Calculated properties

crystal & symmetry & case & method & IP [eV] \\
\hline
tetragonal Al3 La1 Te6 & P4/ncc & (100) facet & r²SCAN+rVV10 & 5.83 \\